two-atom system of uncharged Se and Nb in free space, lowest electronic state found, unrestricted calculation / scalar-relativistic CCSD(T) (remark: less sure, as one determinant describes the pair poorly; unlike r2SCAN's) / difference between the numbers of majority- and minority-spin electrons at 1.2 Å 1
two-atom system of uncharged As and Kr in free space, lowest electronic state found, unrestricted calculation / scalar-relativistic r²SCAN / difference between the numbers of majority- and minority-spin electrons at 3.5 Å 3 / difference between the numbers of majority- and minority-spin electrons at 3.75 Å 3